Computed values

Task: estimate the optPBE-vdW result for Ta7Mo (P4/mmm) (+1% biaxial strain in the (001) plane).
Answer: volume 18.1 Å³/atom

Q: What does rSCAN give for BLiSe2 (I-42d) (-1.5% uniaxial strain along [001])?
A: The onset of strong absorption (10 per μm) is 4.161 eV, the reflectance at 589 nm is 20.06 %, the refractive index at 589 nm is 2.623, the extinction coefficient at 589 nm is 0.000, the refractive index at 193 nm is 2.579 and the extinction coefficient at 193 nm is 2.501.

Task: estimate the WC result for Cl5ScSn (Immm).
Answer: electron effective mass 0.72 m_e

Q: What does PBEsol+SOC give for ScRh5Sb (P4/mmm) (on the lattice of ScPd5Sb)?
A: The density of states within about 0.2 eV of the Fermi level is 1.116 states/eV per atom.

Q: What does PBEsol give for Au4In3Sb3 (P3m1) (+2% biaxial strain in the (0001) plane)?
A: The calculated band gap is 0.00 eV.

Q: What does MACE-MPA-0 (machine-learned potential) give for silver iron sulfide (AgFeS2) (P63/mmc)?
A: The formation energy is -0.26 eV/atom.

Q: What does r2SCAN give for Ge2TaTi2V (Immm)?
A: The elastic Debye temperature is 404.6 K.

Q: What does OFR2 give for BaPuO3 (Pm-3m) (remark: doubtful)?
A: The density of states within about 0.2 eV of the Fermi level is 0.402 states/eV per atom and the spin polarisation near the Fermi level is 100 %.

Q: What does r2SCAN give for AuPSr (I-4m2)?
A: The elastic constant C33 is 149.4 GPa, the elastic constant C44 is 28.67 GPa, the Poisson's ratio (Hill average) is 0.294, the longitudinal speed of sound in a polycrystal is 3.964 km/s, the transverse speed of sound in a polycrystal is 2.140 km/s and the elastic Debye temperature is 249.1 K.

Task: estimate the r2SCAN+D3(BJ) result for CIN (Pmmn).
Answer: calculated band gap 4.29 eV

Task: estimate the PBEsol result for Al4As4B3N3 (R3m).
Answer: volume 13.0 Å³/atom

Q: What does PET-OMat-S (machine-learned potential) give for Cu7Ni2 (Immm)?
A: The formation energy is 0.01 eV/atom.

Task: estimate the AM05 result for IrTi7 (P2/m) (remark: doubtful: it includes the strain energy of another functional's geometry).
Answer: energy relative to the Fm-3m structure -110.5 meV/atom

Q: What does HSE06 give for C12H36Cl12O6S6Tc3 (P-1) (at 3 GPa) (remark: doubtful)?
A: The hole mass (harmonic mean over directions) is 4.209 m_e.

Task: estimate the r2SCAN result for C3NbSi2 (P3m1).
Answer: lattice constant a 3.157 Å, lattice constant c 16.10 Å, density 4.423 g/cm³, mean distance to the nearest neighbour 1.938 Å, shortest distance from C to its first shell of neighbours 1.889 Å and longest distance from C to its first shell of neighbours 2.077 Å

Task: estimate the PBEsol result for Ge6Mg (Cmcm).
Answer: volume 21.7 Å³/atom

Q: What does WC give for In5Br4I (C2/m) (+2.4% shear strain between [001] and [010])?
A: The energy relative to the unstrained cell is 0.966 meV/atom and the shear stress is 0.366 GPa.

Q: What does SCAN+rVV10 give for Ca4AuO5 (I4/m)?
A: The density of states within about 0.2 eV of the Fermi level is 0.422 states/eV per atom.

Q: What does rVV10 give for SSe3SnTi (Pm)?
A: The density of states within about 0.2 eV of the Fermi level is 0.269 states/eV per atom.

Q: What does r2SCAN give for Au6CdSb (Pmm2)?
A: The formation energy is -0.03 eV/atom.

Q: What does HSEsol give for AuO6SbSr2 (C2/m)?
A: The calculated smallest direct gap is 3.463 eV and the hole mass (harmonic mean over directions) is 2.891 m_e.

Task: estimate the PBEsol result for NbO8ScTaY (P2).
Answer: volume 12.0 Å³/atom

Task: estimate the r2SCAN result for Cu4Hg5Mn (P4/mmm) (+2.4% biaxial strain in the (001) plane, other dimensions held).
Answer: density of states within about 0.2 eV of the Fermi level 0.297 states/eV per atom, spin polarisation near the Fermi level -11.90 %, largest spin moment on one atom 4.196 μB and mean in-plane stress, positive in tension 4.377 GPa

Task: estimate the PBEsol result for orthorhombic lanthanum tantalate (+1.5% shear strain between [001] and [100]).
Answer: calculated smallest direct gap 3.394 eV